r2SCAN meta-GGA run on Pb2CoZnO2Se2 [No. 156] (remark: not the ground state) finished: hole mass (harmonic mean over directions) = 0.485 m_e, largest spin moment on one atom = 2.355 μB
DFT (PBEsol) run on LiInO2 [No. 166] (remark: doubtful) finished: hole mass (harmonic mean over directions) = 1.117 m_e
r2SCAN meta-GGA run on CaSrSTe [No. 160] finished: hole mass (harmonic mean over directions) = 0.450 m_e
mTASK run on CsLi2P [No. 59] (remark: doubtful) finished: hole mass (harmonic mean over directions) = 0.738 m_e
GLLB-SC run on Sr3SSe2 [No. 164] finished: hole mass (harmonic mean over directions) = 0.594 m_e
LAK run on ScAlWO6 [No. 149] finished: hole mass (harmonic mean over directions) = 1.805 m_e
DFT (PBEsol) run on Mg5ZnSSe2Te3 [No. 6] finished: hole mass (harmonic mean over directions) = 0.669 m_e, shear modulus (Hill average) = 14.48 GPa, Young's modulus (Hill average) = 39.08 GPa, highest zone-centre vibration of the computed cell = 317.5 cm⁻¹, energy of mixing from Zn6SSe2Te3 and Mg6SSe2Te3 in the Pm structure = 18.46 meV/atom, Poisson's ratio (Hill average) = 0.349
DFT (PBEsol) run on Mg4ZnSe2Te3 [No. 160] finished: hole mass (harmonic mean over directions) = 0.430 m_e, shear modulus (Hill average) = 13.37 GPa, Young's modulus (Hill average) = 36.20 GPa, elastic constant C11 = 61.36 GPa, elastic constant C12 = 30.43 GPa
r2SCAN meta-GGA run on BaCaLa2O5 [No. 71] (remark: doubtful) finished: hole mass (harmonic mean over directions) = 1.013 m_e
TASK run on Rb2NaInBr4 [P2/m] (remark: doubtful) finished: hole mass (harmonic mean over directions) = 1.827 m_e
DFT (PBEsol) run on Ga2AlPAs2 [Imm2] finished: hole mass (harmonic mean over directions) = 0.175 m_e, shear modulus (Hill average) = 44.36 GPa, Young's modulus (Hill average) = 111.2 GPa, Poisson's ratio (Hill average) = 0.253, Vickers hardness (empirical estimate) = 6.699 GPa
r2SCAN meta-GGA run on Fr2GeCl4 [I4/mmm] finished: hole mass (harmonic mean over directions) = 0.241 m_e